{"formula": "C54 TiSi2 with As substituted on Si sites at the (113) twin boundary", "case": "most stable site, one solute atom per 0.72 nm², with a the shortest axis and c the longest", "xc": "r2SCAN", "nearest Si neighbor distance of the As solute [Å]": 2.56, "nearest Ti neighbor distance of the As solute [Å]": 2.65, "Bader charge of the As solute [e]": -0.83, "Voronoi atomic volume of segregated As [Å^3]": 16.6}
{"formula": "As substituting for Si at the (211) twin boundary in C11b WSi2", "case": "energetically preferred site, 0.85 nm² of boundary area per solute atom", "xc": "r2SCAN", "nearest Si neighbor distance of the As solute [Å]": 2.65, "nearest W neighbor distance of the As solute [Å]": 2.66, "Bader charge of the As solute [e]": -0.38, "Voronoi atomic volume of segregated As [Å^3]": 15.8}
{"formula": "As substituting for Si at the Σ13 (510)[001] symmetric tilt grain boundary in diamond-cubic Si", "case": "most stable site, charge 0, one solute atom per 1.51 nm²", "xc": "r2SCAN", "remark": "a carrier is delocalized, so it depends on the cell's size", "nearest Si neighbor distance of the As solute [Å]": 2.37, "Bader charge of the As solute [e]": -1.17, "Voronoi atomic volume of segregated As [Å^3]": 21.5}
{"formula": "arsenic substituted for silicon at the coherent interface between C54-phase TiSi2(001) and oxygen-terminated alpha-quartz SiO2(0001)", "case": "most stable site, one solute atom per 0.59 nm², matched at 1:1 surface cells, rotated by 0.1°, SiO2 strained by -2.9% and -3.4%, with a the shortest axis and c the longest", "xc": "r2SCAN", "remark": "an idealized interface, with no sites tried inside the SiO2", "nearest Si neighbor distance of the As solute [Å]": 2.59, "nearest Ti neighbor distance of the As solute [Å]": 2.63, "nearest O neighbor distance of the As solute [Å]": 3.40, "Bader charge of the As solute [e]": -0.89, "Voronoi atomic volume of segregated As [Å^3]": 19.2}